* (110)-oriented Ag8Au surface (I4/mmm), 12.2-Å-thick slab: PET-OMat-S (machine-learned potential) surface formation energy 0.81 J m⁻²
* (11-20)-oriented AgAuMgSr surface (R3m), 11.7-Å-thick slab: DFT (PBEsol) surface formation energy 0.80 J m⁻²
* (100)-oriented Cu3Pd surface (I4/mmm), 3.7-Å-thick slab: DFT (PBEsol) surface formation energy 1.86 J m⁻²
* BeCdSe2 (Pmn21), (100) surface, 9.7 Å film: DFT (PBEsol) surface formation energy 0.35 J m⁻²
* (101)-oriented GaIn5Mg4 surface (P4/mmm), 12.8-Å-thick slab: DFT (PBEsol) (remark: doubtful: the cells may differ in a second way, such as a distortion that only some of them made, so their differences needn't come from the stated change) surface formation energy 0.71 J m⁻²
* BaZnTiSe4 (P4/nbm), (100) surface, 4.1 Å film: vdW-DF-cx (remark: doubtful: it includes the strain energy of another functional's geometry) surface formation energy 0.36 J m⁻²
* (010)-oriented CuAuCs2Se2 surface (C2/m), 5.4-Å-thick slab: r2SCAN+SOC (remark: doubtful: it includes the strain energy of another functional's geometry) surface formation energy 0.21 J m⁻²
* (11-20)-oriented Al2VTi3N2 surface (P3m1), 4.4-Å-thick slab: PET-MAD-S 1.6 (machine-learned potential) surface formation energy 2.40 J m⁻²
* HfZr5In4 (P4/mmm), (110) surface, 4.4 Å film: r2SCAN+SOC (remark: doubtful: it includes the strain energy of another functional's geometry) surface formation energy 1.45 J m⁻²
* (010)-oriented RuTa5 surface (Cmmm), 6.8-Å-thick slab: r2SCAN meta-GGA surface formation energy 2.92 J m⁻²
* (010)-oriented WBa3O6 surface (C2/m), 9.1-Å-thick slab: r2SCAN meta-GGA surface formation energy 0.92 J m⁻²
* (110)-oriented WCaRa2O6 surface (Fm-3m), 12.0-Å-thick slab: MS0 (remark: doubtful: it includes the strain energy of another functional's geometry) surface formation energy 1.02 J m⁻²
* (100)-oriented AlRu2P surface (Cmcm), 7.7-Å-thick slab: HSE06 hybrid DFT (remark: doubtful: it includes the strain energy of another functional's geometry) surface formation energy 2.22 J m⁻²
* Mg2Ni4C (I41/amd), (001) surface, 5.6 Å film: DFT (PBEsol) surface formation energy 1.56 J m⁻²
* Tl2Cu2GeTe4 (Fmm2), (110) surface, 8.3 Å film: MACE-MPA-0 (machine-learned potential) surface formation energy 0.10 J m⁻²
* (110)-oriented Ga2CuAu4 surface (Pbam), 10.9-Å-thick slab: HSE06 hybrid DFT (remark: doubtful: it includes the strain energy of another functional's geometry) surface formation energy 0.81 J m⁻²
* (110)-oriented CdZr surface (P4/nmm), 8.7-Å-thick slab: r2SCAN+SOC surface formation energy 1.40 J m⁻²
* (100)-oriented AlGaZn2Ca surface (I-4m2), 4.1-Å-thick slab: PET-OMat-S (machine-learned potential) surface formation energy 0.85 J m⁻²
* Ti5Pd (P4/mmm), (110) surface, 4.1 Å film: r2SCAN+rVV10 surface formation energy 1.95 J m⁻²
* (11-20)-oriented WC-type RuB surface, 8.5-Å-thick slab: WC (remark: doubtful: it includes the strain energy of another functional's geometry) surface formation energy 3.35 J m⁻²
* Li2CaAg2P2 (R-3m), (10-11) surface, 10.9 Å film: r2SCAN+D4+SOC surface formation energy 1.13 J m⁻²
* (10-11)-oriented Ni3Rh2 surface (R-3m), 6.7-Å-thick slab: DFT (PBEsol) surface formation energy 2.57 J m⁻²
* (11-20)-oriented CaSrNI surface (R-3m), 3.9-Å-thick slab: PET-OMat-S+D3(BJ) (machine-learned potential) surface formation energy 0.51 J m⁻²
* (11-20)-oriented AgIr3Sc4 surface (R-3m), 9.1-Å-thick slab: DFT (PBEsol) surface formation energy 1.64 J m⁻²